Relaxed structures from a DFT study of Si on As's site at the Al core of the 90° Shockley partial in AlAs (F-43m)

They can include metastable forms and reference structures, such as a clean host or a free molecule. Learned potentials proposed many of the starting structures, and made any amorphous part.

The defect in the dipole's cell (Al288As287Si, charge +2, net moment 1 μB), relaxed in r2SCAN:
576
Lattice="19.6482 -19.728 0.0167 22.0094 19.728 -0.0284 0 0 16.0645" pbc="T T T"
Al 24.941 -12.72 0.009
As 10.992 -10.285 0.015
As 17.98 -10.27 0.008
As 24.908 -10.268 0.007
Al 20.303 -9.451 0.008
Al 27.209 -9.447 0.005
As 20.335 -6.988 0.014
As 27.227 -6.995 0.011
Al 8.611 -6.166 0.004
Al 22.655 -6.164 0.01
Al 29.535 -6.205 0.028
Al 15.702 -6.143 0.014
As 15.812 -3.677 0.027
As 22.779 -3.7 0.011
As 29.602 -3.739 0.022
Al 18.179 -2.87 0.023
Al 25.102 -2.865 0.001
As 3.495 -0.424 0.008
Al 20.833 0.42 0.013
As 35.488 2.83 0.003
As 21.172 2.868 0.011
As 14.402 3.014 0.001
Al 23.509 3.706 0.003
Al 16.689 3.765 0.012
As 30.653 6.105 0.035
As 16.754 6.205 0.016
As 23.627 6.164 0.004
Al 19.053 7.005 0.007
Al 25.959 6.975 0.006
Al 32.993 6.955 -0.003
As 25.996 9.44 -0.002
As 12.157 9.452 -0.006
As 19.068 9.456 0.01
Al 14.464 10.237 0.034
Al 21.369 10.281 -0.004
Al 28.325 10.256 0.006
As 21.325 12.741 -0.012
As 28.298 12.724 -0.016
Al 16.726 13.492 -0.002
Al 23.632 13.559 -0.02
As 18.482 -0.419 0.052
Al 30.636 3.624 0.097
As 14.433 12.68 0.078
Al 31.921 -3.012 0.232
Al 13.921 0.627 0.277
As 32.482 -0.606 0.742
Al 11.579 0.685 1.367
As 34.787 -0.614 1.742
As 12.2 -3.549 1.923
As 28.84 -0.473 1.945
Al 24.342 0.424 1.944
As 10.997 3.027 1.895
As 17 -16.844 2.002
Al 19.314 -16.016 2.004
As 19.187 -13.56 2.009
As 26.096 -13.562 2.004
Al 14.483 -12.766 2.014
Al 21.496 -12.738 2.008
As 14.476 -10.282 2.012
As 21.456 -10.28 2.011
As 28.342 -10.267 2.01
Al 23.763 -9.455 2.014
Al 30.655 -9.505 2.016
Al 9.828 -9.432 2.024
Al 16.811 -9.449 2.018
As 30.643 -7.075 2.021
As 16.847 -6.976 2.028
As 23.788 -6.997 2.015
As 9.837 -6.942 2.01
Al 19.186 -6.163 2.023
Al 26.093 -6.181 2.014
Al 12.171 -6.054 1.973
As 5.013 -3.706 2.001
As 19.309 -3.698 2.034
As 26.188 -3.72 2.008
Al 35.153 -3.044 2.016
Al 7.337 -2.877 2.015
Al 21.653 -2.867 2.016
Al 28.495 -2.931 2.021
Al 14.641 -2.826 2.021
As 21.981 -0.415 2.003
Al 4.647 0.418 2.018
Al 39.35 0.433 1.953
As 4.276 2.864 1.989
As 17.734 2.865 2.029
As 24.68 2.871 1.999
Al 34.206 3.579 2.015
Al 6.554 3.714 1.974
Al 20.049 3.699 2.023
Al 27.052 3.671 2.004
Al 13.256 3.874 1.96
As 27.135 6.139 2.009
As 34.155 6.074 1.998
As 20.167 6.157 2.017
As 13.308 6.29 2.008
Al 29.483 6.943 2.046
Al 8.724 7.026 1.977
Al 15.622 7.02 2.021
Al 22.479 6.99 2.012
As 29.511 9.428 2.015
As 15.621 9.457 2.038
As 22.515 9.452 2.007
Al 17.919 10.267 2.019
Al 24.832 10.271 2.003
As 17.875 12.719 2.017
As 24.801 12.736 1.991
Al 20.166 13.552 1.999
Al 27.12 13.555 1.991
As 20.05 16.012 1.98
Al 22.338 16.848 1.971
As 22.034 19.307 1.958
Al 32.935 -6.296 2.128
As 7.025 -0.416 2.067
Al 17.415 0.413 2.097
As 15.077 -0.403 2.174
As 31.768 2.778 2.153
As 32.891 -3.861 2.27
Al 31.075 0.411 2.476
Si 11.014 -0.305 3.639
As 38.139 -0.42 3.904
Al 27.686 0.413 3.9
Al 35.753 0.418 3.878
Al 9.937 3.821 3.938
As 20.475 -16.854 4.009
Al 22.774 -16.025 4.008
As 15.687 -13.567 4.016
As 22.648 -13.572 4.014
Al 18.014 -12.74 4.015
Al 24.943 -12.749 4.01
As 10.991 -10.293 4.029
As 17.982 -10.278 4.019
As 24.894 -10.299 4.018
Al 20.304 -9.458 4.019
Al 27.189 -9.483 4.016
Al 13.312 -9.412 4.012
As 20.338 -6.996 4.024
As 27.183 -7.047 4.022
As 13.328 -6.918 3.995
Al 29.498 -6.331 4.029
Al 22.655 -6.169 4.021
Al 8.646 -6.113 4.018
Al 15.686 -6.127 4.035
As 29.487 -3.914 4.012
As 36.292 -3.764 4.046
As 22.775 -3.708 4.02
As 8.622 -3.628 4.006
Al 3.805 -2.892 4.007
Al 18.159 -2.86 4.039
Al 25.093 -2.88 4.012
Al 10.993 -2.755 3.953
As 3.491 -0.435 3.989
As 25.378 -0.424 3.984
Al 1.159 0.423 3.981
Al 20.87 0.418 4.04
Al 8.335 0.499 3.959
As 28.207 2.834 4.035
As 7.709 2.895 3.979
As 14.273 2.929 3.982
As 21.188 2.867 4.023
As 35.468 2.858 4.002
Al 16.609 3.703 4.022
Al 23.523 3.701 4.01
Al 37.812 3.7 3.977
As 16.714 6.16 4.031
As 23.637 6.163 4.014
As 9.884 6.251 3.983
Al 32.992 6.945 4.013
Al 19.025 6.977 4.023
Al 25.968 6.981 4.014
Al 12.176 7.057 4.018
As 19.055 9.433 4.023
As 26.007 9.45 4.009
As 12.156 9.484 4.025
Al 21.358 10.268 4.016
Al 28.337 10.275 4.016
As 21.32 12.729 4.007
As 28.327 12.754 3.997
Al 16.729 13.509 4.033
Al 23.626 13.55 3.999
As 23.509 16.011 3.981
Al 18.891 16.854 3.979
As 15.772 -3.655 4.053
As 18.509 -0.413 4.104
Al 13.763 0.512 4.061
Al 30.621 3.618 4.149
As 30.647 6.099 4.079
Al 14.475 10.23 4.054
As 14.453 12.661 4.095
Al 31.698 -3.038 4.272
As 31.178 -0.622 4.806
As 28.864 -0.618 5.782
Al 10.995 0.658 5.832
As 34.813 -0.478 5.917
As 7.028 -0.394 5.907
Al 39.322 0.424 5.922
As 22.034 19.314 5.948
As 16.981 -16.851 6.014
Al 19.303 -16.024 6.014
As 19.178 -13.566 6.024
As 26.1 -13.559 6.014
Al 14.518 -12.726 6.025
Al 21.49 -12.746 6.022
As 14.491 -10.254 6.017
As 21.448 -10.288 6.029
As 28.344 -10.259 6.025
Al 23.755 -9.465 6.024
Al 9.826 -9.437 6.038
Al 16.825 -9.442 6.026
As 16.86 -6.977 6.027
As 23.773 -7.011 6.031
As 9.832 -6.947 6.028
Al 19.196 -6.163 6.031
Al 26.079 -6.21 6.031
Al 12.169 -6.077 6.013
As 26.149 -3.76 6.029
As 5.022 -3.703 6.013
As 19.321 -3.704 6.031
As 12.194 -3.579 5.988
Al 28.459 -3.038 6.01
Al 7.343 -2.858 5.997
Al 21.661 -2.871 6.029
Al 35.13 -2.94 6.035
As 21.995 -0.421 6.038
Al 4.659 0.42 5.951
Al 24.324 0.436 6.011
As 4.283 2.866 5.987
As 17.718 2.871 6.031
As 24.664 2.881 6.025
As 11.018 3.053 6.004
Al 6.559 3.717 5.987
Al 20.046 3.694 6.024
Al 27.022 3.695 6.021
Al 34.284 3.692 6.045
Al 13.321 3.826 6.029
As 20.166 6.156 6.029
As 27.126 6.156 6.028
As 34.203 6.154 6.02
As 13.307 6.252 6.026
Al 8.727 7.032 5.99
Al 15.619 7.01 6.046
Al 22.482 6.986 6.022
As 22.518 9.45 6.022
As 29.506 9.442 6.031
Al 17.922 10.254 6.032
Al 24.836 10.269 6.017
As 17.885 12.702 6.029
As 24.806 12.736 6.007
Al 20.168 13.558 6.012
Al 27.126 13.557 6.003
As 20.05 16.021 5.99
Al 22.34 16.855 5.986
Al 30.652 -9.481 6.052
As 30.642 -7.047 6.059
Al 32.945 -6.287 6.115
Al 14.598 -2.793 6.059
Al 17.276 0.436 6.066
Al 29.471 6.965 6.064
As 15.62 9.448 6.061
As 32.91 -3.849 6.199
As 14.814 -0.317 6.157
As 31.949 2.833 6.171
Al 32.597 0.455 6.484
As 10.258 -0.45 7.848
Al 27.923 0.418 7.918
Al 35.973 0.398 7.877
As 20.476 -16.856 8.016
Al 22.774 -16.028 8.011
As 15.689 -13.559 8.035
As 22.654 -13.57 8.024
Al 18.015 -12.734 8.034
Al 24.944 -12.721 8.012
As 17.98 -10.27 8.038
As 24.909 -10.269 8.028
Al 20.302 -9.451 8.037
Al 13.322 -9.433 8.029
Al 27.209 -9.444 8.031
As 13.353 -6.952 8.006
As 20.335 -6.988 8.043
As 27.226 -6.992 8.041
Al 8.614 -6.159 8.037
Al 22.655 -6.164 8.04
Al 15.703 -6.143 8.031
As 36.285 -3.788 8.023
As 8.534 -3.693 8.029
As 15.814 -3.676 8.02
As 22.779 -3.7 8.04
Al 3.831 -2.874 8.023
Al 10.869 -2.863 7.958
Al 18.182 -2.867 8.037
Al 25.102 -2.864 8.03
As 3.558 -0.411 7.992
As 18.492 -0.416 8.026
As 25.534 -0.418 7.96
As 38.282 -0.431 7.958
Al 1.177 0.42 7.986
Al 7.971 0.434 7.996
Al 20.841 0.422 8.018
As 35.488 2.831 8.035
As 7.662 2.887 8.003
As 21.175 2.871 8.035
As 28.237 2.855 8.006
As 14.422 3.039 8.045
Al 23.512 3.708 8.03
Al 37.815 3.708 8.007
Al 9.888 3.836 8.018
As 23.629 6.167 8.035
As 9.864 6.26 8.002
Al 12.172 7.03 8.037
Al 19.062 7.014 8.043
Al 25.961 6.978 8.037
Al 32.992 6.956 8.032
As 25.998 9.444 8.03
As 12.16 9.458 8.035
As 19.074 9.464 8.044
Al 21.375 10.288 8.031
Al 28.327 10.26 8.038
As 21.332 12.749 8.022
As 28.302 12.73 8.019
Al 16.728 13.494 8.031
Al 23.64 13.568 8.015
As 23.529 16.031 7.997
Al 18.894 16.833 8.002
As 10.992 -10.284 8.05
Al 29.536 -6.204 8.061
As 29.601 -3.739 8.055
Al 30.635 3.624 8.13
Al 16.706 3.781 8.054
As 30.652 6.105 8.069
As 16.763 6.218 8.054
Al 14.467 10.241 8.071
As 14.434 12.683 8.112
Al 31.921 -3.012 8.265
Al 13.969 0.649 8.329
As 32.48 -0.605 8.776
Al 11.669 0.674 9.481
As 34.786 -0.613 9.774
As 12.258 -3.591 9.926
As 17.003 -16.842 10.03
Al 19.317 -16.015 10.027
As 19.188 -13.559 10.037
As 26.08 -13.529 10.023
Al 14.485 -12.765 10.045
Al 21.497 -12.738 10.032
As 14.477 -10.281 10.042
As 21.456 -10.279 10.04
As 28.338 -10.252 10.04
Al 23.762 -9.455 10.039
Al 16.812 -9.446 10.046
As 23.786 -6.997 10.045
As 9.843 -6.931 10.044
Al 26.091 -6.178 10.044
Al 12.191 -6.086 9.998
As 5.035 -3.689 10.042
As 26.185 -3.717 10.04
Al 35.153 -3.043 10.048
Al 21.652 -2.864 10.043
Al 14.697 -2.833 10.036
As 28.836 -0.471 9.978
As 21.977 -0.411 10.022
Al 4.647 0.422 10.034
Al 24.34 0.426 9.971
Al 39.358 0.435 9.973
As 4.25 2.865 10.015
As 24.681 2.873 10.029
As 10.994 2.989 9.986
Al 34.207 3.579 10.048
Al 27.052 3.674 10.036
Al 6.502 3.757 9.978
Al 13.263 3.845 10.023
As 27.137 6.142 10.041
As 34.156 6.074 10.03
Al 8.714 7.046 10.004
Al 22.488 6.997 10.045
As 29.514 9.434 10.048
As 22.523 9.459 10.041
Al 24.84 10.28 10.037
As 17.876 12.719 10.049
As 24.812 12.747 10.026
Al 20.167 13.554 10.031
Al 27.132 13.57 10.027
As 20.052 16.014 10.012
Al 22.34 16.852 10.001
As 22.047 19.311 9.964
Al 30.654 -9.499 10.054
Al 9.829 -9.426 10.06
As 30.642 -7.071 10.056
As 16.845 -6.972 10.052
Al 19.186 -6.159 10.05
As 19.308 -3.693 10.056
Al 28.493 -2.929 10.053
Al 7.361 -2.846 10.062
As 7.038 -0.381 10.103
As 15.216 -0.426 10.142
Al 17.505 0.415 10.095
As 17.763 2.872 10.059
Al 20.069 3.706 10.054
As 20.178 6.165 10.051
As 13.309 6.269 10.054
Al 29.485 6.947 10.079
Al 15.622 7.015 10.061
As 15.621 9.453 10.073
Al 17.919 10.267 10.052
Al 32.935 -6.294 10.162
As 31.768 2.778 10.186
As 32.891 -3.859 10.303
Al 31.072 0.412 10.509
As 11.681 -0.385 11.754
As 38.146 -0.418 11.928
Al 27.68 0.414 11.934
Al 35.758 0.419 11.907
As 20.461 -16.854 12.039
Al 22.753 -16.018 12.038
As 15.689 -13.565 12.048
As 22.638 -13.566 12.045
Al 18.016 -12.738 12.046
Al 24.93 -12.737 12.042
As 24.888 -10.289 12.05
Al 27.183 -9.474 12.047
Al 13.318 -9.417 12.047
As 13.338 -6.925 12.034
As 29.485 -3.91 12.044
As 8.703 -3.538 12.045
Al 3.8 -2.889 12.038
Al 25.088 -2.878 12.045
Al 11.158 -2.8 11.979
As 3.469 -0.432 12.001
As 25.369 -0.421 12.018
Al 1.142 0.422 12.002
As 14.319 2.879 12.014
As 35.471 2.859 12.033
As 7.615 3.024 12.018
Al 23.532 3.706 12.044
Al 37.815 3.702 12.007
Al 9.897 3.848 11.987
As 23.646 6.17 12.047
As 9.865 6.273 12.007
Al 32.993 6.945 12.045
Al 25.976 6.991 12.047
As 26.02 9.463 12.042
Al 21.359 10.269 12.048
Al 28.352 10.297 12.048
As 21.319 12.729 12.039
As 28.356 12.785 12.031
Al 23.625 13.551 12.031
As 23.506 16.011 12.013
Al 18.891 16.855 12.009
As 10.994 -10.292 12.061
As 17.982 -10.274 12.051
Al 20.304 -9.455 12.051
As 20.335 -6.992 12.056
As 27.18 -7.04 12.054
Al 29.496 -6.327 12.062
Al 22.654 -6.168 12.053
Al 8.68 -6.059 12.054
Al 15.695 -6.13 12.067
As 36.292 -3.764 12.077
As 15.792 -3.659 12.087
As 22.769 -3.705 12.052
Al 18.175 -2.856 12.071
As 18.542 -0.411 12.136
Al 14.036 0.42 12.11
Al 20.891 0.42 12.074
As 28.205 2.835 12.067
As 21.201 2.871 12.057
Al 16.629 3.699 12.057
As 30.648 6.1 12.111
As 16.723 6.155 12.065
Al 12.168 7.049 12.055
Al 19.03 6.978 12.056
As 19.057 9.433 12.055
As 12.154 9.478 12.059
Al 14.472 10.227 12.087
As 14.452 12.659 12.128
Al 16.728 13.508 12.065
Al 7.963 0.628 12.158
Al 30.62 3.619 12.181
Al 31.697 -3.036 12.305
As 31.176 -0.62 12.839
Al 10.494 0.663 13.571
As 28.861 -0.617 13.814
As 34.817 -0.477 13.947
As 16.979 -16.851 14.048
As 5.014 -3.714 14.04
Al 28.457 -3.036 14.042
Al 7.335 -2.866 14.031
As 6.83 -0.433 14.037
Al 4.521 0.422 14.024
Al 39.319 0.423 13.953
As 4.239 2.875 14.03
As 10.98 3.003 13.988
Al 13.295 3.759 14.033
As 13.294 6.202 14.047
Al 8.712 7.046 14.02
Al 24.837 10.267 14.049
As 24.803 12.732 14.037
Al 20.163 13.554 14.044
Al 27.122 13.551 14.033
As 20.044 16.017 14.021
Al 22.332 16.853 14.016
As 22.028 19.314 13.979
Al 19.299 -16.023 14.051
As 19.177 -13.565 14.058
As 26.076 -13.525 14.06
Al 14.52 -12.725 14.059
Al 21.489 -12.744 14.059
As 14.493 -10.252 14.055
As 21.447 -10.286 14.063
As 28.338 -10.247 14.055
Al 23.754 -9.466 14.062
Al 30.649 -9.478 14.082
Al 9.829 -9.432 14.068
Al 16.827 -9.439 14.062
As 16.859 -6.973 14.068
As 23.771 -7.01 14.065
As 30.641 -7.045 14.09
As 9.841 -6.938 14.06
Al 32.945 -6.286 14.146
Al 19.196 -6.16 14.068
Al 26.077 -6.21 14.066
Al 12.183 -6.084 14.058
As 26.146 -3.759 14.062
As 19.318 -3.699 14.074
As 12.237 -3.588 14.059
Al 21.66 -2.869 14.067
Al 35.131 -2.94 14.066
Al 14.646 -2.8 14.11
As 21.989 -0.418 14.087
Al 17.337 0.424 14.127
Al 24.32 0.436 14.051
As 17.736 2.865 14.068
As 24.665 2.881 14.061
Al 20.056 3.694 14.059
Al 27.023 3.696 14.054
Al 34.287 3.691 14.077
Al 6.499 3.76 14.056
As 20.17 6.156 14.062
As 27.128 6.158 14.061
As 34.205 6.154 14.051
Al 15.603 6.989 14.073
Al 22.484 6.986 14.054
Al 29.473 6.968 14.095
As 15.612 9.432 14.092
As 22.518 9.448 14.053
As 29.509 9.446 14.063
Al 17.914 10.245 14.064
As 17.88 12.694 14.061
As 32.91 -3.848 14.23
As 14.935 -0.345 14.246
As 31.951 2.833 14.202
Al 32.6 0.456 14.515
As 10.2 -0.431 15.733
Al 35.974 0.398 15.91
Al 10.846 -2.827 15.982
As 25.535 -0.419 15.995
As 38.284 -0.432 15.994
Al 1.137 0.417 16.041
Al 7.929 0.407 16.036
Al 27.923 0.418 15.951
As 7.647 2.871 16.021
As 28.238 2.855 16.039
Al 37.814 3.707 16.042
Al 9.866 3.835 15.992
As 9.854 6.26 16.019
Al 12.165 7.021 16.048
As 23.515 16.021 16.025
Al 18.893 16.832 16.035
As 20.466 -16.856 16.059
Al 22.763 -16.025 16.067
As 15.689 -13.559 16.07
As 22.65 -13.567 16.067
Al 18.015 -12.734 16.07
Al 13.32 -9.429 16.068
As 13.351 -6.946 16.058
As 36.284 -3.79 16.055
As 8.527 -3.703 16.053
Al 3.814 -2.883 16.052
